First-principles data

According to PBEsol, Ta4WN5 (No. 187) (+1% [0001] uniaxial strain) has a V/N of 10.6 Å³/atom.

According to mBJ, hexagonal-diamond Ge (P63/mmc) has a calculated VBM–CBM gap of 0.43 eV.

According to r²SCAN+rVV10, CaMn2Si4O12 (C2) has a magnetic moment per atom of 0.42 μ_B/atom.

At the PBE+D3(BJ) level, Si5C3Ge2 (No. 119) shows a V/N of 13.7 Å³/atom.